amorphous Ga-Zn oxide (Ga:Zn = 5:1), Ga atom (bonded to 5 O; 3.99 Å from the defect) at an O vacancy holding two H (charge 0; as two H on metals; the missing O was bonded to 2 Ga and 1 Zn; nearest metals Ga at 1.7 Å, Ga at 1.9 Å, Zn at 2.0 Å, Ga at 3.0 Å and Ga at 3.2 Å) by r²SCAN (remark: such values missed their lab check; a learned potential made the glass; the sign means little, as η is near 1) => ⁷¹Ga QCC (C_Q) -16.1 MHz, η (EFG) 1
amorphous In-Ga-Zn oxide (In:Ga:Zn = 3:1:1), Ga atom (bonded to 5 O; 2.66 Å from the defect) at interstitial H (charge -1; as a hydroxyl; nearest metals Ga at 2.6 Å, Ga at 2.7 Å, In at 2.7 Å, In at 2.8 Å and In at 3.2 Å) by HSE06 on r2SCAN geometries (remark: such values missed their lab check; a learned potential made the glass; metals trap two of the electrons, and in HSE06 such forms are almost never as stable as charge +1) => ⁷¹Ga QCC (C_Q) -17.8 MHz
amorphous 1:1:4 indium-gallium-zinc oxide, Ga atom (bonded to 4 O; 2.89 Å from the defect) at interstitial H (charge +1; as a hydroxyl; nearest metals Zn at 2.4 Å, Zn at 2.4 Å, Zn at 2.5 Å, Zn at 2.7 Å and In at 2.7 Å) by LAK on r2SCAN geometries (remark: such values missed their lab check; a learned potential made the glass) => ⁷¹Ga QCC (C_Q) 12.5 MHz
amorphous Ga2O3, Ga atom (bonded to 5 O at 1.86 to 1.97 Å), defect-free, quenched sample 8 by HSE06 on r2SCAN geometries (remark: such values missed their lab check; a learned potential made the glass) => ⁷¹Ga QCC (C_Q) -18.8 MHz
amorphous InGaO_x (In/Ga = 1/1), Ga atom (bonded to 5 O; to 4 O without the defect; 2.42 Å from the defect) at interstitial H (charge -1; as a hydroxyl; nearest metals Ga at 2.4 Å, In at 2.5 Å, In at 2.6 Å, Ga at 3.1 Å and In at 3.2 Å) by LAK on r2SCAN geometries (remark: such values missed their lab check; a learned potential made the glass; metals trap two of the electrons, and in HSE06 such forms are almost never as stable as charge +1; includes a lasting rearrangement of the glass) => ⁷¹Ga QCC (C_Q) -13.9 MHz
amorphous 2:1:1 indium-gallium-zinc oxide, Ga atom (bonded to 4 O; to 5 O without the defect; 2.21 Å from the defect) at an O vacancy (charge +2; the missing O was bonded to 1 In and 2 Ga; nearest metals Ga at 1.7 Å, Ga at 2.2 Å, In at 2.3 Å, Zn at 3.1 Å and In at 3.3 Å) by r²SCAN (remark: such values missed their lab check; a learned potential made the glass; includes a lasting rearrangement of the glass; the sign means little, as η is near 1) => ⁷¹Ga QCC (C_Q) -13.6 MHz, η (EFG) 0.93
amorphous GaZnO_x (Ga/Zn = 1/2), Ga atom (bonded to 4 O; 3.74 Å from the defect) at interstitial H (charge -1; as H on metal; nearest metals Zn at 1.7 Å, Zn at 1.7 Å, Zn at 2.6 Å, Ga at 2.7 Å and Zn at 2.7 Å) by HSE06 on r2SCAN geometries (remark: such values missed their lab check; a learned potential made the glass; usually not the lowest form at this charge) => ⁷¹Ga QCC (C_Q) -7.6 MHz
amorphous GaZnO_x (Ga/Zn = 1/1), Ga atom (bonded to 4 O; 3.96 Å from the defect) at interstitial H (charge -1; as H on metal; nearest metals Zn at 1.6 Å, Zn at 2.2 Å, Zn at 2.4 Å, Zn at 2.8 Å and Ga at 2.8 Å) by LAK on r2SCAN geometries (remark: such values missed their lab check; a learned potential made the glass; usually not the lowest form at this charge; includes a lasting rearrangement of the glass; the sign means little, as η is near 1) => ⁷¹Ga QCC (C_Q) 19.4 MHz
amorphous InGaO_x (In/Ga = 1/5), Ga atom (bonded to 4 O; 3.38 Å from the defect) at an O vacancy (charge +2; the missing O was bonded to 3 Ga; nearest metals Ga at 1.4 Å, Ga at 2.2 Å, Ga at 2.4 Å, Ga at 3.4 Å and Ga at 3.5 Å) by LAK on r2SCAN geometries (remark: such values missed their lab check; a learned potential made the glass; the structure isn't a minimum in HSE06; includes a lasting rearrangement of the glass) => ⁷¹Ga QCC (C_Q) 15.2 MHz
amorphous GaZnO_x (Ga/Zn = 2/1), Ga atom (bonded to 4 O at 1.81 to 1.90 Å) (the higher in coupling of 2 such), no defects, quench #8 by r²SCAN (remark: such values missed their lab check; a learned potential made the glass) => ⁷¹Ga QCC (C_Q) 13.6 MHz, η (EFG) 0.75
amorphous 1:4:1 indium-gallium-zinc oxide, Ga atom (bonded to 4 O; 2.76 Å from the defect) at an O vacancy holding one H (charge -1; as H on metal; the missing O was bonded to 1 In, 1 Ga and 1 Zn; nearest metals Zn at 2.2 Å, Ga at 2.2 Å, In at 2.5 Å, Ga at 2.8 Å and Zn at 3.1 Å) by HSE06 on r2SCAN geometries (remark: such values missed their lab check; a learned potential made the glass; it may ionize in a larger cell; metals trap two of the electrons, and in HSE06 such forms are almost never as stable as charge +1) => ⁷¹Ga QCC (C_Q) 17.5 MHz
amorphous 4:1:1 indium-gallium-zinc oxide, Ga atom (bonded to 4 O; 3.36 Å from the defect) at an O vacancy holding two H (charge +2; as one H on metal and a hydroxyl; the missing O was bonded to 3 In and 1 Zn; nearest metals In at 2.1 Å, In at 2.3 Å, Zn at 2.3 Å, In at 2.6 Å and Ga at 3.3 Å) by r²SCAN (remark: such values missed their lab check; a learned potential made the glass; the sign means little, as η is near 1) => ⁷¹Ga QCC (C_Q) 17.4 MHz, η (EFG) 0.91